DFT results

A Nb atom (in Cl4Nb; bonded to 4 Cl, and to 2 O of the surface) of reacted NbCl5 (split into Cl4Nb (on Hf and O) and Cl (on Hf)) on bare m-HfO2(-111) surface (coverage 0.76 per nm²) was studied in HSE06 ΔSCF on r2SCAN+rVV10 geometries (remark: its lab check passed, but had no case like this; its calibration, in a metal, may not carry over; other products may be lower; less sure, as electrons probably drifted into a level that the hole pulls down; less sure for a transition metal in a compound), where its EB(Nb 3d5/2) (adsorbate-free surface E_vac = 0, calibrated to one experimental line) equals 212.86 eV.